First-principles data

[DFT-PBE] NaCu2CrCl6 (R-3, rhombohedral): largest atomic moment = 2.74 μB, magnetisation = 0.15 T, lead of parallel spins over the best other order = 0.0 meV per magnetic atom
[r2SCAN+rVV10] copper(I) perrhenate (C2/c, monoclinic): calculated band gap = 0.46 eV